DFT results

Formula; System; Theory; Remark; Minimum S-Rh distance [Å]; q_Bader(S solute) [e]; Δδn (normal expansion, relative to clean GB) [Å]
S at the Σ5 (210)[001] symmetric tilt grain boundary in fcc Rh; interstitial, 6.19 solute atoms per nm²; r2SCAN; the solute changed the boundary's structure; 2.23; -0.34; 1.13